{"compound": "CaBi2GeO6", "space_group": "R3, #146", "system": "on the lattice of CaBi2NbO6", "method": "G0W0+BSE", "reflectance at 589 nm [%]": 19.43, "refractive index at 589 nm": 2.576}
{"compound": "W2Ir3Zn", "space_group": "P4/mmm, #123", "method": "PBEsol", "reflectance at 589 nm [%]": 59.83, "refractive index at 589 nm": 4.071, "extinction coefficient at 589 nm": 3.850, "refractive index at 193 nm": 1.522, "extinction coefficient at 193 nm": 2.511}
{"compound": "LuPO4", "space_group": "I41/amd", "system": "on the lattice of LuSbO4", "method": "HSE06+BSE", "reflectance at 589 nm [%]": 8.800, "refractive index at 589 nm": 1.843}
{"compound": "Au6ZnGa", "space_group": "Pmmm, #47", "method": "PBEsol", "remark": "doubtful", "reflectance at 589 nm [%]": 76.85, "extinction coefficient at 589 nm": 3.738, "refractive index at 193 nm": 1.606}